Calculated properties

* Lu6WO12 (R-3), interstitial Lu, in the growth that favours it most: r²SCAN with HSE06 band edges formation energy with Fermi level in mid gap 1.59 eV
* rhombohedral LaOF (R-3m), fluorine-on-oxygen antisite, in the growth that favours it most: r²SCAN with HSE06 band edges formation energy with Fermi level in mid gap -1.66 eV
* Tb₂Ti₂O₅S₂ (I4/mmm), niobium dopant on a titanium site, in the growth that favours it most: r²SCAN with HSE06 band edges (remark: further charges may be stable) formation energy with Fermi level in mid gap -0.10 eV
* post-aragonite BaCO₃, sodium dopant on a barium site, in the growth that favours it most: r²SCAN with HSE06 band edges (remark: further charges may be stable) formation energy with Fermi level in mid gap -0.73 eV
* MgGeN₂ (Cm), interstitial germanium, in equilibrium with the phases into which the crystal would decompose: r²SCAN with HSE06 band edges (remark: further charges may be stable) formation energy with Fermi level in mid gap 5.81 eV
* Mg₃Nb₆O₁₁ (P-3m1), chlorine dopant on an oxygen site, site 2d at 1/3 2/3 0.81, in the growth that favours it most: r²SCAN with HSE06 band edges (remark: further charges may be stable) formation energy with Fermi level in mid gap 0.89 eV
* Ba₄TiN₄ (P-1), sulfur dopant on a nitrogen site, site 2i at 0.08 0.64 0.14, in equilibrium with the phases into which the crystal would decompose: r²SCAN with HSE06 band edges (remark: further charges may be stable) formation energy with Fermi level in mid gap 1.03 eV
* CaZn₃O₄ (Cm), lanthanum dopant on a calcium site, in the growth that favours it most: r²SCAN with HSE06 band edges (remark: further charges may be stable) formation energy with Fermi level in mid gap -0.62 eV
* Ca4Nb2O9 (P21/c), O vacancy, site 4e at 0.48 0.21 0.22, in the growth that favours it most: r²SCAN with HSE06 band edges (remark: further charges may be stable) formation energy with Fermi level in mid gap -1.27 eV
* Ruddlesden–Popper Sr₃Ti₂O₇, titanium monovacancy, in the growth that favours it most: r²SCAN with HSE06 band edges formation energy with Fermi level in mid gap 3.44 eV
* pabstite (BaSnSi₃O₉), antimony dopant on a tin site, in the growth that favours it most: r²SCAN with HSE06 band edges formation energy with Fermi level in mid gap -0.33 eV
* BaAgSeF (P4/nmm), manganese dopant on a silver site, in the growth that favours it most: r²SCAN with HSE06 band edges (remark: further charges may be stable) formation energy with Fermi level in mid gap 0.18 eV
* LaY₇O₁₂ (C2/c), interstitial oxygen, in the growth that favours it most: r²SCAN with HSE06 band edges formation energy with Fermi level in mid gap -0.04 eV
* WO3 (P21/c), O vacancy, site 4e at 0.25 0.18 0.49, in the growth that favours it most: r²SCAN with HSE06 band edges (remark: further charges may be stable) formation energy with Fermi level in mid gap -1.00 eV
* BaZnP₂O₇ (P-1), nitrogen dopant on an oxygen site, site 2i at 0.27 0.63 0.09, in the growth that favours it most: r²SCAN with HSE06 band edges formation energy with Fermi level in mid gap 1.48 eV
* alpha-Ga2O3 (R-3c), Zn on Ga's site, in the growth that favours it most: r²SCAN with HSE06 band edges formation energy with Fermi level in mid gap 1.34 eV
* ilmenite-type MgGeO₃, iron dopant on a magnesium site, in the growth that favours it most: r²SCAN with HSE06 band edges formation energy with Fermi level in mid gap -0.13 eV
* KNaLaNbO₅ (P4/nmm), tungsten dopant on a niobium site, in the growth that favours it most: r²SCAN with HSE06 band edges formation energy with Fermi level in mid gap -1.18 eV
* RbSmO₂ (R-3m), vanadium dopant on a samarium site, in the growth that favours it most: r²SCAN with HSE06 band edges (remark: further charges may be stable) formation energy with Fermi level in mid gap 1.92 eV
* Hf3ZrO8 (I-42m), Nb on Hf's site, site 2a at 0 0 0, in the growth that favours it most: r²SCAN with HSE06 band edges formation energy with Fermi level in mid gap -0.75 eV
* In₂MoO₆ (P4₂/mnm), niobium dopant on a molybdenum site, in the growth that favours it most: r²SCAN with HSE06 band edges formation energy with Fermi level in mid gap 1.03 eV
* yavapaiite-type BaGe(PO4)2 (C2/m), interstitial Ba, in the growth that favours it most: r²SCAN with HSE06 band edges (remark: further charges may be stable) formation energy with Fermi level in mid gap 3.60 eV
* AgGaTe₂ (I-42d), manganese dopant on a gallium site, in the growth that favours it most: r²SCAN+rVV10 with HSE06 band edges (remark: further charges may be stable) formation energy with Fermi level in mid gap 0.13 eV
* inverse spinel Mg₂SnO₄ (Imma), tin-on-magnesium antisite, site 4c at 0.25 0.25 0.25, in the growth that favours it most: r²SCAN with HSE06 band edges (remark: further charges may be stable) formation energy with Fermi level in mid gap -0.99 eV